{"compound": "isolated neutral Re–Ir atom pair", "system": "ΔE = E_pair − ΣE_atom, lowest electronic state identified", "method": "scalar-relativistic ωB97M-V", "remark": "not checked against measurements; lacks spin-orbit coupling, which matters here", "interaction energy at a separation of 1.8 Å [eV]": 1.315, "interaction energy at a separation of 2 Å [eV]": -1.474}